With r²SCAN+rVV10, we obtain for a C atom (bonded to 3 H and Si; one of 3 alike) of intact adsorbed SiMe3Cl on adsorbate-free (100) surface of Si₀.₅Ge₀.₅ with p(2×2)-ordered tilted dimers (coverage 0.82 per nm²) (remark: one random arrangement of the alloy; at best metastable, as a reacted form is lower) a bond length C-H of 1.09 Å, a bond length C-Si of 1.85 Å and a height above the adsorbate-free surface's top heavy atom of 3.0 Å. Calculations on a C atom (in C7H12HfNO; bonded to H, 2 C and Hf; one of 5 alike) of the adsorbed product of the step O-Hf(C5H5)(NMe2)2* + H2O → O-Hf(C5H5)(NMe2)(OH)* + HNMe2 (earlier: HfCp(NMe2)3 binds at O-H and loses NMe2 as HNMe2) on hydroxylated monoclinic ZrO2(001), with 7.5 bridging OH per nm² (coverage 0.93 per nm²) with r²SCAN+rVV10 (remark: the product may have lower forms) yield a bond length C-H of 1.08 Å, a bond length C-C of 1.41 Å, a bond length C-Hf of 2.56 Å and a height above the adsorbate-free surface's top heavy atom of 3.6 Å. With r²SCAN+rVV10, we obtain for a C atom (in a molecule with no bond to the surface; bonded to H, O and C) of intact adsorbed benzaldehyde on α-cristobalite SiO2(101) with 2.4 OSiMe3 and 2.4 OH per nm² (coverage 0.61 per nm²) (remark: one of several forms of this termination; at best metastable, as a reacted form is lower) a bond length C-H of 1.10 Å, a bond length C-O of 1.22 Å, a bond length C-C of 1.46 Å and a height above the adsorbate-free surface's top heavy atom of -1.2 Å. With r²SCAN+rVV10, we obtain for a C atom (in C3H7O; bonded to H, O and 2 C) of reacted Ti(OiPr)4 (split into C9H21O3Ti (on Mo and O) and C3H7O (on Mo)) on O-covered Mo(110) (0.50 ML, threefold sites, 2×1) (coverage 0.55 per nm²) (remark: other products may be lower) a bond length C-H of 1.09 Å, a bond length C-O of 1.47 Å, a shortest bond length C-C of 1.50 Å, a longest bond length C-C of 1.51 Å and a height above the adsorbate-free surface's top heavy atom of 1.7 Å. With r²SCAN+rVV10, we obtain for a C atom (in a molecule with no bond to the surface; bonded to H, O and C) of intact adsorbed benzaldehyde on hydroxyl-covered (0001) face of alpha-Al₂O₃ bearing 15.3 bridged OH groups per square nanometre (coverage 0.73 per nm²) a bond length C-H of 1.11 Å, a bond length C-O of 1.22 Å, a bond length C-C of 1.47 Å and a height above the adsorbate-free surface's top heavy atom of 2.6 Å. Calculations on a C atom (bonded to 3 H and C; one of 4 alike) of intact adsorbed Zr(NEtMe)4 on pristine Ir(111) (coverage 0.63 per nm²) with r²SCAN+rVV10 yield a bond length C-H of 1.09 Å, a bond length C-C of 1.52 Å and a height above the adsorbate-free surface's top heavy atom of 4.3 Å. With r²SCAN+rVV10, we obtain for a C atom (in C7H11NZr; bonded to H, 2 C and Zr; one of 5 alike) of the adsorbed product of the step O-H* + O-Zr(C5H5)(NMe2)2* → (O)2Zr(C5H5)(NMe2)* + HNMe2 (earlier: ZrCp(NMe2)3 binds at O-H and loses NMe2 as HNMe2) on (1̄11)-oriented monoclinic HfO₂ after surface hydroxylation (2.3 × 10¹⁴ terminal and 2.3 × 10¹⁴ bridging OH groups/cm²) (coverage 0.76 per nm²) (remark: the product may have lower forms) a bond length C-H of 1.08 Å, a shortest bond length C-C of 1.41 Å, a longest bond length C-C of 1.42 Å, a bond length C-Zr of 2.57 Å and a height above the adsorbate-free surface's top heavy atom of 2.1 Å. With r²SCAN+rVV10, we obtain for a C atom (bonded to 3 H and Al; one of 2 alike) of intact adsorbed AlMe2(OiPr) on β-Si₃N₄ (0001) with surface densities of 6.0 nm⁻² for OH and 6.0 nm⁻² for NH (coverage 0.67 per nm²) (remark: the surface is metastable, as it has a lower form) a bond length C-H of 1.09 Å, a bond length C-Al of 1.96 Å and a height above the adsorbate-free surface's top heavy atom of 2.3 Å. With r²SCAN+rVV10, we obtain for a C atom (in C4H10AlO; bonded to H, O and 2 C) of the adsorbed product of the step AlMe2(OiPr) → AlMe(OiPr)* + Me* on bare Al(111) (coverage 0.91 per nm²) (remark: the product may have lower forms) a bond length C-H of 1.10 Å, a bond length C-O of 1.46 Å, a bond length C-C of 1.51 Å and a height above the adsorbate-free surface's top heavy atom of 3.1 Å.